Simulation summary

Task: estimate the SevenNet-l3i5 (machine-learned potential) result for Ca4Al4P4CN3 [I4mm].
Answer: formation energy from the elements -0.48 eV/atom

Task: estimate the HSE06 hybrid DFT result for ordered TiTa0.5Nb0.5CuAl5 [I4/mmm] (remark: without LO-TO splitting).
Answer: highest phonon wavenumber at q = 0 (without LO–TO splitting) 393 cm^-1

Task: estimate the DFT-LDA result for PbN3Cl [P21/m] (remark: doubtful).
Answer: effective mass of electrons 0.69 mₑ

Task: estimate the PET-OMat-S (machine-learned potential) result for W3Ru4Ti [I4/mmm].
Answer: atomic volume 15.0 Å^3/atom

Task: estimate the DFT-LDA result for InCrFCl2 [P4/mmm] (spins parallel).
Answer: net magnetization 0.80 μ_B/atom

Q: What does DFT (PBEsol) give for BiPTe [Pnma]?
A: The atomic volume is 27.0 Å^3/atom.

Q: What does r2SCAN meta-GGA give for YLuAl2O6 [P4/mmm] (on the lattice of LaLuAl2O6)?
A: The theoretical minimum direct energy gap is 3.698 eV.

Task: estimate the HSE06 hybrid DFT result for C10H14O4Pt [P-1].
Answer: theoretical band gap Eg 3.55 eV